{"compound": "shcherbinaite (divanadium pentoxide)", "method": "r2SCAN+rVV10", "formation energy [eV/atom]": -2.49, "expt.": "formation enthalpy = -1551 kJ/mol (orthorhombic, 298 K)"}